Task: estimate the LAK result for TiCoNi2 [P4/mmm] (remark: doubtful).
Answer: electronic DOS in a window of about ±0.2 eV centered on the Fermi energy 0.407 states/eV per atom, average Fermi velocity 2.081 10⁵ m/s, spin polarisation of the electronic states near the Fermi level -73.92 % and maximum spin magnetic moment on a single atom 1.341 μB

Q: What does r2SCAN+rVV10 give for NbSi4Ti2Zr [Pmmm]?
A: The electronic DOS in a window of about ±0.2 eV centered on the Fermi energy is 0.522 states/eV per atom.

Q: What does PBEsol give for NbMoSi2C4 [P3m1]?
A: The electronic DOS in a window of about ±0.2 eV centered on the Fermi energy is 0.464 states/eV per atom, the Voigt–Reuss–Hill shear modulus is 80.07 GPa, the isotropic Young's modulus in the Voigt–Reuss–Hill (VRH) scheme is 213.2 GPa, the elastic stiffness c11 is 361.2 GPa, the elastic stiffness c12 is 129.2 GPa and the elastic stiffness c13 is 129.3 GPa.

Task: estimate the r2SCAN result for FeSn4 [P4/mcc] (under biaxial strain of +1.5% in the (001) plane, other dimensions fixed) (remark: doubtful).
Answer: electronic DOS in a window of about ±0.2 eV centered on the Fermi energy 0.453 states/eV per atom, strain energy Es 6.454 meV/atom and mean biaxial stress (tension positive) 2.919 GPa

Q: What does r2SCAN give for Ga2LaPt [Cmmm] (under biaxial strain of -4.5% in the (010) plane, other dimensions fixed)?
A: The electronic DOS in a window of about ±0.2 eV centered on the Fermi energy is 0.477 states/eV per atom, the strain energy Es is 70.06 meV/atom and the mean biaxial stress (tension positive) is -12.78 GPa.

Q: What does HSE12s+SOC give for Al4Au3Co [P-3m1]?
A: The electronic DOS in a window of about ±0.2 eV centered on the Fermi energy is 0.362 states/eV per atom.

Q: What does vdW-DF2 give for NiAg3 [P63/mmc]?
A: The electronic DOS in a window of about ±0.2 eV centered on the Fermi energy is 0.579 states/eV per atom.

Q: What does HSE12s give for Mo3Au [Pm-3n]?
A: The electronic DOS in a window of about ±0.2 eV centered on the Fermi energy is 0.628 states/eV per atom.

Q: What does r2SCAN give for AlHf2Zn [Pmmm]?
A: The electronic DOS in a window of about ±0.2 eV centered on the Fermi energy is 0.667 states/eV per atom, the average Fermi velocity is 3.562 10⁵ m/s, the Voigt–Reuss–Hill shear modulus is 52.38 GPa, the isotropic Young's modulus in the Voigt–Reuss–Hill (VRH) scheme is 136.6 GPa, the Poisson's ratio from the Hill-averaged bulk and shear moduli is 0.304 and the longitudinal wave velocity of the polycrystalline aggregate is 4.254 km/s.

Q: What does HSE06 give for MoPt5 [P-62m]?
A: The electronic DOS in a window of about ±0.2 eV centered on the Fermi energy is 0.818 states/eV per atom.

Q: What does HSE12s+SOC give for AlIrLu [P-62m] (under biaxial strain of -3.6% in the (0001) plane, other dimensions fixed)?
A: The electronic DOS in a window of about ±0.2 eV centered on the Fermi energy is 0.562 states/eV per atom, the strain energy Es is 44.90 meV/atom and the mean biaxial stress (tension positive) is -11.61 GPa.

Task: estimate the PBEsol result for AlTa5 [C2/m].
Answer: electronic DOS in a window of about ±0.2 eV centered on the Fermi energy 0.809 states/eV per atom

Q: What does LDA give for Ag2Cu2Pt3 [C2/m]?
A: The electronic DOS in a window of about ±0.2 eV centered on the Fermi energy is 0.597 states/eV per atom.

Task: estimate the vdW-DF-cx result for CaLaZn [I4mm].
Answer: electronic DOS in a window of about ±0.2 eV centered on the Fermi energy 0.789 states/eV per atom, average Fermi velocity 3.088 10⁵ m/s, Voigt–Reuss–Hill shear modulus 24.03 GPa, isotropic Young's modulus in the Voigt–Reuss–Hill (VRH) scheme 58.88 GPa, elastic stiffness c11 61.50 GPa and elastic stiffness c12 17.40 GPa

Q: What does r2SCAN+D3(BJ) give for I2PdTe [P2_1/m] (sheared by +2.25% between the [100] and [010] axes) (remark: doubtful: this method may have relaxed the cell to another structure than the given one)?
A: The electronic DOS in a window of about ±0.2 eV centered on the Fermi energy is 0.070 states/eV per atom.

Q: What does HSE06 give for La4OSc2 [I4/mmm]?
A: The electronic DOS in a window of about ±0.2 eV centered on the Fermi energy is 1.277 states/eV per atom.

Task: estimate the r2SCAN+rVV10 result for Pt3V [Pm-3m].
Answer: electronic DOS in a window of about ±0.2 eV centered on the Fermi energy 0.950 states/eV per atom, average Fermi velocity 2.932 10⁵ m/s, spin polarisation of the electronic states near the Fermi level 63.74 % and maximum spin magnetic moment on a single atom 1.674 μB
In the lab, Pt3V (phase not stated) shows an ordered moment of 1 μB (for V, 1.7 K, atomically ordered).

Q: What does rev-vdW-DF2 give for IrRh6In [P4/mmm]?
A: The electronic DOS in a window of about ±0.2 eV centered on the Fermi energy is 0.906 states/eV per atom.

Q: What does MGGAC give for AlRu3SbY [P-6m2] (remark: doubtful)?
A: The electronic DOS in a window of about ±0.2 eV centered on the Fermi energy is 0.741 states/eV per atom.

Task: estimate the HSE06 result for Co3Mo2NiPt2 [I-4m2].
Answer: electronic DOS in a window of about ±0.2 eV centered on the Fermi energy 0.480 states/eV per atom, spin polarisation of the electronic states near the Fermi level 34.67 % and maximum spin magnetic moment on a single atom 1.945 μB

Q: What does LDA give for FePt2Ni [P4/mmm]?
A: The electronic DOS in a window of about ±0.2 eV centered on the Fermi energy is 1.085 states/eV per atom, the average Fermi velocity is 2.833 10⁵ m/s, the spin polarisation of the electronic states near the Fermi level is -54.71 % and the maximum spin magnetic moment on a single atom is 2.936 μB.

Task: estimate the r2SCAN result for Co4Pd3Ni3 [P3m1] (+2% uniaxial strain along [11-20], other dimensions held).
Answer: electronic DOS in a window of about ±0.2 eV centered on the Fermi energy 1.032 states/eV per atom, spin polarisation of the electronic states near the Fermi level -72.60 % and maximum spin magnetic moment on a single atom 2.081 μB

Q: What does MS1 give for CaGeHg [P6_3/mmc]?
A: The electronic DOS in a window of about ±0.2 eV centered on the Fermi energy is 0.166 states/eV per atom.

Q: What does PBEsol give for Ag4In [R-3m]?
A: The electronic DOS in a window of about ±0.2 eV centered on the Fermi energy is 0.278 states/eV per atom.

Q: What does PBEsol give for Lu4ScTl5 [P4/mmm]?
A: The electronic DOS in a window of about ±0.2 eV centered on the Fermi energy is 0.850 states/eV per atom.

Task: estimate the rVV10 result for CuO4Sn3 [Amm2].
Answer: electronic DOS in a window of about ±0.2 eV centered on the Fermi energy 0.195 states/eV per atom

Q: What does MVS give for InMnRh2 [P4/mmm]?
A: The electronic DOS in a window of about ±0.2 eV centered on the Fermi energy is 0.388 states/eV per atom, the average Fermi velocity is 4.830 10⁵ m/s, the spin polarisation of the electronic states near the Fermi level is 21.52 % and the maximum spin magnetic moment on a single atom is 4.125 μB.

Task: estimate the r2SCAN result for MoMn2Ga [Fm-3m] (remark: doubtful).
Answer: electronic DOS in a window of about ±0.2 eV centered on the Fermi energy 0.459 states/eV per atom, average Fermi velocity 3.576 10⁵ m/s, spin polarisation of the electronic states near the Fermi level -25.71 %, Voigt–Reuss–Hill shear modulus 52.32 GPa, isotropic Young's modulus in the Voigt–Reuss–Hill (VRH) scheme 138.5 GPa and elastic stiffness c11 151.8 GPa

Task: estimate the SG4 result for AgAu4Sn [Cmmm].
Answer: electronic DOS in a window of about ±0.2 eV centered on the Fermi energy 0.291 states/eV per atom

Q: What does BLYP give for AgIn2NiPd2 [P3m1] (at the lattice parameters of NiAgCu2In2)?
A: The electronic DOS in a window of about ±0.2 eV centered on the Fermi energy is 0.454 states/eV per atom.

Q: What does SCAN give for CNTiZr [R3m]?
A: The electronic DOS in a window of about ±0.2 eV centered on the Fermi energy is 0.292 states/eV per atom and the average Fermi velocity is 6.796 10⁵ m/s.

Task: estimate the r2SCAN result for In3S4 [Cmmm] (-3% axial strain along [010] at fixed cross-section).
Answer: electronic DOS in a window of about ±0.2 eV centered on the Fermi energy 0.133 states/eV per atom and uniaxial stress σ (positive in tension) -4.303 GPa